First-principles data

## CrAlF6 (space group R-3, no. 148)
WC results
remark: doubtful
hole effective mass (harmonic mean over directions): 6.083 m_0

## Co2AlPb2 (space group P-3m1)
PBEsol+DMFT results
maximum long-time d-shell magnetic moment in the paramagnetic phase: 0.280 μ_B
maximum equal-time d-shell moment: 1.397 μ_B
effective mass enhancement: 1.473

## Hf4Mn2Fe3Co3 (space group C2/m)
MACE-MPA-0 (machine-learned potential) results
remark: without LO-TO splitting
highest optical phonon frequency at Γ: 296 1/cm

## Nb6MoPd (space group Cmmm, no. 65)
DFT (PBEsol) results
cell volume per atom: 17 A^3/atom

## Ti3NbCN3 (space group Amm2)
DFT (PBEsol) results
remark: without LO-TO splitting
highest optical phonon frequency at Γ: 697 1/cm

## SnSi2 (space group Fm-3m)
PET-OMat-S (machine-learned potential) results
energy relative to the C2/m phase: 406.9 meV per atom

## AgCuCdSiTe4 (space group I-4, no. 82)
PET-OMat-S (machine-learned potential) results
remark: without LO-TO splitting
highest optical phonon frequency at Γ: 332 1/cm

## Mg2Pt9Ru (space group P4/mmm, no. 123)
DFT (PBEsol) results
formation energy per atom: -0.4 eV/atom